Calculated properties

With DFT (r2SCAN), we obtain for SrIn6Ga2 (space group P4/mmm) a formation energy of -0.19 eV per atom.
Calculations on ScCo2Al10 (space group Cmcm) with DFT (r2SCAN) yield a reflectance (450 nm) of 59 %, a reflectance (550 nm) of 61 %, a reflectance (633 nm) of 62 % and a reflectance (650 nm) of 62 %.